* NaZr5N7 (space group No. 63): HSE06 hybrid DFT calculated direct band gap 0.79 eV, calculated band gap including spin-orbit coupling 0.79 eV